Simulation summary

## Ba2AuO2Cl (space group R-3m), -1% biaxial strain in the (11-20) plane
DFT (LDA) results
computed E_g (direct): 2.206 eV

## tetragonal In4As2PSb (space group I-4)
HISS+SOC results
computed E_g (direct): 0.723 eV
direction-averaged hole mass m_h (harmonic mean): 0.110 mₑ

## monoclinic CaScCuTe3 (space group P2_1/m), using the SrScCuTe3 cell parameters
HISS+SOC results
computed E_g (direct): 1.130 eV

## orthorhombic lutetium niobate (space group Cmcm)
vdW-DF-C09 results
computed E_g (direct): 4.137 eV

## monoclinic SnPtS3Se (space group Cm), +3% [001] uniaxial strain, lateral dimensions fixed
DD-PBE0 results
computed E_g (direct): 1.631 eV

## rhombohedral Cs3TlF4 (space group R3m), ε_biax = +1% in the (0001) plane
DFT-HSE06 results
computed E_g (direct): 5.807 eV
strain energy: 0.511 meV per atom
average in-plane normal stress (+ tensile, − compressive): 0.297 GPa

## monoclinic Rb2LaBiTe4 (space group P2/m), using the Cs2LaBiTe4 cell parameters
DFT-r2SCAN results
computed E_g (direct): 1.802 eV

## 2H-silicon carbide (space group P6_3mc), [11-20]–[1-100] shear strain: +6.75%
DFT-HSE06 results
computed E_g (direct): 4.790 eV
experiment: unstrained SiC (3C, F-43m): smallest direct gap 6.0 eV (298 K)